We ran HSE06-D3(BJ)//r²SCAN+rVV10 on a neutral O atom on N's site in clean (10$\bar{1}$0) face of InN (A = 1.61 nm² per surface cell) (remark: r2SCAN+rVV10 missed its lab check; its electronic state is in doubt) and found that its ΔE$_{seg}$(L6→L1, the top layer), negative for favourable segregation is -0.88 eV, its ΔE$_{seg}$ from layer 6 to layer 2, negative when the atom prefers layer 2 is 0.15 eV, its segregation energy from the sixth atomic layer to the third atomic layer, negative if favourable is -0.30 eV and its ΔE(6→4), negative when favorable is 0.00 eV. When a neutral Si atom on Ge's site in Ge(110) surface covered with adsorbed chlorine (A = 1.36 nm² per surface cell) is calculated with RPBE//r²SCAN+rVV10 (remark: r2SCAN+rVV10 missed its lab check; includes the strain of a crowded layer), the ΔE$_{seg}$(L6→L1, the top layer), negative for favourable segregation is -0.40 eV, the ΔE$_{seg}$ from layer 6 to layer 2, negative when the atom prefers layer 2 is -0.07 eV, the segregation energy from the sixth atomic layer to the third atomic layer, negative if favourable is 0.00 eV and the ΔE(6→4), negative when favorable is 0.00 eV. When a neutral In atom on Si's site in Si(110) surface covered with adsorbed chlorine (A = 1.25 nm² per surface cell) is calculated with rev-vdW-DF2//r²SCAN+rVV10 (remark: r2SCAN+rVV10 missed its lab check; includes the strain of a crowded layer), the ΔE$_{seg}$(L6→L1, the top layer), negative for favourable segregation is -0.25 eV, the ΔE$_{seg}$ from layer 6 to layer 2, negative when the atom prefers layer 2 is -0.10 eV, the segregation energy from the sixth atomic layer to the third atomic layer, negative if favourable is -0.10 eV, the ΔE(6→4), negative when favorable is -0.07 eV and the segregation energy from the sixth atomic layer to the top atomic layer, with that site's Cl gone to the gas as ½ Cl2 (negative if favourable) is 0.83 eV. When a neutral C atom on As's site in clean (110) face of AlAs (A = 1.36 nm² per surface cell) is calculated with RPBE//r²SCAN+rVV10 (remark: r2SCAN+rVV10 missed its lab check; may include the trapping of the dopant's carrier), the ΔE$_{seg}$(L6→L1, the top layer), negative for favourable segregation is 0.28 eV, the ΔE$_{seg}$ from layer 6 to layer 2, negative when the atom prefers layer 2 is -0.11 eV, the segregation energy from the sixth atomic layer to the third atomic layer, negative if favourable is 0.23 eV and the ΔE(6→4), negative when favorable is -0.03 eV. We ran rev-vdW-DF2//r²SCAN+rVV10 on a neutral Mg atom on Ga's site in clean (10$\bar{1}$0) face of GaN (A = 1.32 nm² per surface cell) (remark: r2SCAN+rVV10 missed its lab check; a carrier lies partly on the slab's underside; may include the trapping of the dopant's carrier) and found that its ΔE$_{seg}$(L6→L1, the top layer), negative for favourable segregation is -0.86 eV, its ΔE$_{seg}$ from layer 6 to layer 2, negative when the atom prefers layer 2 is 0.19 eV, its segregation energy from the sixth atomic layer to the third atomic layer, negative if favourable is -0.31 eV and its ΔE(6→4), negative when favorable is 0.02 eV. We ran ωB97M-V//r²SCAN+rVV10 on a neutral Sc atom on Ga's site in clean (10$\bar{1}$0) face of GaN (A = 1.32 nm² per surface cell) (remark: r2SCAN+rVV10 missed its lab check) and found that its ΔE$_{seg}$(L6→L1, the top layer), negative for favourable segregation is -0.54 eV, its ΔE$_{seg}$ from layer 6 to layer 2, negative when the atom prefers layer 2 is -0.17 eV, its segregation energy from the sixth atomic layer to the third atomic layer, negative if favourable is -0.06 eV and its ΔE(6→4), negative when favorable is 0.00 eV. We ran RPBE//r²SCAN+rVV10 on a neutral C atom on N's site in clean (10$\bar{1}$0) face of AlN (A = 1.23 nm² per surface cell) (remark: r2SCAN+rVV10 missed its lab check) and found that its ΔE$_{seg}$(L6→L1, the top layer), negative for favourable segregation is -0.65 eV, its ΔE$_{seg}$ from layer 6 to layer 2, negative when the atom prefers layer 2 is -0.49 eV, its segregation energy from the sixth atomic layer to the third atomic layer, negative if favourable is -0.15 eV and its ΔE(6→4), negative when favorable is -0.10 eV. We ran rev-vdW-DF2//r²SCAN+rVV10 on a neutral Be atom on Al's site in clean (10$\bar{1}$0) face of AlN (A = 1.23 nm² per surface cell) (remark: r2SCAN+rVV10 missed its lab check; a carrier lies partly on the slab's underside; may include the trapping of the dopant's carrier) and found that its ΔE$_{seg}$(L6→L1, the top layer), negative for favourable segregation is -1.76 eV and its segregation energy from the sixth atomic layer to the third atomic layer, negative if favourable is -0.36 eV. We ran HSE06-D3(BJ)//r²SCAN+rVV10 on a neutral Al atom on Ga's site in clean (110) face of GaAs (A = 1.35 nm² per surface cell) (remark: r2SCAN+rVV10 missed its lab check) and found that its ΔE$_{seg}$(L6→L1, the top layer), negative for favourable segregation is 0.22 eV, its ΔE$_{seg}$ from layer 6 to layer 2, negative when the atom prefers layer 2 is -0.04 eV, its segregation energy from the sixth atomic layer to the third atomic layer, negative if favourable is 0.00 eV and its ΔE(6→4), negative when favorable is 0.00 eV. We ran HSE06-D3(BJ)//r²SCAN+rVV10 on a neutral Ca atom on Ga's site in clean (10$\bar{1}$0) face of GaN (A = 1.32 nm² per surface cell) (remark: r2SCAN+rVV10 missed its lab check; includes a rearrangement of the surface) and found that its ΔE$_{seg}$(L6→L1, the top layer), negative for favourable segregation is -3.15 eV. We ran HSE06-D3(BJ)//r²SCAN+rVV10 on a neutral C atom on Ge's site in Ge(110) surface covered with adsorbed chlorine (A = 1.36 nm² per surface cell) (remark: r2SCAN+rVV10 missed its lab check; includes the strain of a crowded layer) and found that its ΔE$_{seg}$(L6→L1, the top layer), negative for favourable segregation is -0.75 eV, its ΔE$_{seg}$ from layer 6 to layer 2, negative when the atom prefers layer 2 is -0.74 eV, its segregation energy from the sixth atomic layer to the third atomic layer, negative if favourable is -0.25 eV and its ΔE(6→4), negative when favorable is -0.10 eV. We ran r²SCAN+rVV10 on a neutral Zn atom on Ga's site in adsorbate-free GaP(001) in the 2×4 mixed-dimer structure (A = 2.36 nm² per surface cell) (remark: this method missed its lab check) and found that its ΔE$_{seg}$(L6→L1, the top layer), negative for favourable segregation is 0.15 eV, its segregation energy from the sixth atomic layer to the second atomic layer (a fourfold site next to one cation) (negative if favourable) is -0.07 eV, its segregation energy from the sixth atomic layer to the second atomic layer (a fourfold site next to two cations) (negative if favourable) is -0.07 eV, its segregation energy from the sixth atomic layer to the second atomic layer (a threefold site next to one cation) (negative if favourable) is -0.34 eV and its ΔE(6→4), negative when favorable is -0.25 eV. We ran rev-vdW-DF2//r²SCAN+rVV10 on a neutral Zn atom on Al's site in clean AlN(10-10) (1.23 nm² cell) (remark: r2SCAN+rVV10 missed its lab check; a carrier lies partly on the slab's underside) and found that its ΔE$_{seg}$(L6→L1, the top layer), negative for favourable segregation is -1.34 eV, its ΔE$_{seg}$ from layer 6 to layer 2, negative when the atom prefers layer 2 is -0.01 eV, its segregation energy from the sixth atomic layer to the third atomic layer, negative if favourable is -0.39 eV and its ΔE(6→4), negative when favorable is -0.11 eV. We ran rev-vdW-DF2//r²SCAN+rVV10 on a neutral Si atom on Ga's site in clean (10$\bar{1}$0) face of GaN (A = 1.32 nm² per surface cell) (remark: r2SCAN+rVV10 missed its lab check; the reference has a trapped carrier, so it depends on that one's depth) and found that its ΔE$_{seg}$(L6→L1, the top layer), negative for favourable segregation is -0.10 eV, its ΔE$_{seg}$ from layer 6 to layer 2, negative when the atom prefers layer 2 is -1.07 eV, its segregation energy from the sixth atomic layer to the third atomic layer, negative if favourable is -0.20 eV and its ΔE(6→4), negative when favorable is -0.30 eV. When a neutral Ge atom on In's site in adsorbate-free InP(001) in the 2×4 mixed-dimer structure (A = 2.77 nm² per surface cell) is calculated with rev-vdW-DF2//r²SCAN+rVV10 (remark: r2SCAN+rVV10 missed its lab check), the ΔE$_{seg}$(L6→L1, the top layer), negative for favourable segregation is -0.39 eV, the segregation energy from the sixth atomic layer to the second atomic layer (a fourfold site next to one cation) (negative if favourable) is -0.48 eV, the segregation energy from the sixth atomic layer to the second atomic layer (a fourfold site next to two cations) (negative if favourable) is -0.61 eV, the segregation energy from the sixth atomic layer to the second atomic layer (a threefold site next to one cation) (negative if favourable) is -0.46 eV and the ΔE(6→4), negative when favorable is -0.33 eV. We ran HSE06-D3(BJ)//r²SCAN+rVV10 on a neutral B atom on Ge's site in Ge(110) surface covered with adsorbed chlorine (A = 1.36 nm² per surface cell) (remark: r2SCAN+rVV10 missed its lab check; includes the strain of a crowded layer) and found that its ΔE$_{seg}$(L6→L1, the top layer), negative for favourable segregation is -0.52 eV, its ΔE$_{seg}$ from layer 6 to layer 2, negative when the atom prefers layer 2 is -0.29 eV, its segregation energy from the sixth atomic layer to the third atomic layer, negative if favourable is -0.10 eV, its ΔE(6→4), negative when favorable is -0.05 eV and its segregation energy from the sixth atomic layer to the top atomic layer, with that site's Cl gone to the gas as ½ Cl2 (negative if favourable) is 1.09 eV. We ran HSE06-D3(BJ)//r²SCAN+rVV10 on a neutral Sb atom on Ge's site in Ge(110) surface covered with adsorbed hydrogen (A = 1.36 nm² per surface cell) (remark: r2SCAN+rVV10 missed its lab check; its electronic state is in doubt) and found that its ΔE$_{seg}$(L6→L1, the top layer), negative for favourable segregation is -0.10 eV, its ΔE$_{seg}$ from layer 6 to layer 2, negative when the atom prefers layer 2 is 0.10 eV, its segregation energy from the sixth atomic layer to the third atomic layer, negative if favourable is 0.03 eV, its ΔE(6→4), negative when favorable is -0.01 eV and its segregation energy from the sixth atomic layer to the top atomic layer, with that site's H gone to the gas as ½ H2 (negative if favourable) is -1.52 eV. When a neutral C atom on N's site in clean (10$\bar{1}$0) face of GaN (A = 1.32 nm² per surface cell) is calculated with RPBE//r²SCAN+rVV10 (remark: r2SCAN+rVV10 missed its lab check), the ΔE$_{seg}$(L6→L1, the top layer), negative for favourable segregation is -0.54 eV, the ΔE$_{seg}$ from layer 6 to layer 2, negative when the atom prefers layer 2 is -0.55 eV, the segregation energy from the sixth atomic layer to the third atomic layer, negative if favourable is -0.24 eV and the ΔE(6→4), negative when favorable is -0.17 eV. We ran ωB97M-V//r²SCAN+rVV10 on a neutral Al atom on Ga's site in clean GaN(10-10), strained by +3.0% in its plane (1.40 nm² cell) (remark: r2SCAN+rVV10 missed its lab check) and found that its ΔE$_{seg}$(L6→L1, the top layer), negative for favourable segregation is 0.31 eV, its ΔE$_{seg}$ from layer 6 to layer 2, negative when the atom prefers layer 2 is -0.10 eV, its segregation energy from the sixth atomic layer to the third atomic layer, negative if favourable is 0.05 eV and its ΔE(6→4), negative when favorable is 0.00 eV. When a neutral Sn atom on Si's site in Si(110) surface covered with adsorbed chlorine (A = 1.25 nm² per surface cell) is calculated with HSE06-D3(BJ)//r²SCAN+rVV10 (remark: r2SCAN+rVV10 missed its lab check; includes the strain of a crowded layer), the ΔE$_{seg}$(L6→L1, the top layer), negative for favourable segregation is 0.27 eV, the ΔE$_{seg}$ from layer 6 to layer 2, negative when the atom prefers layer 2 is 0.02 eV, the segregation energy from the sixth atomic layer to the third atomic layer, negative if favourable is -0.03 eV and the ΔE(6→4), negative when favorable is -0.03 eV.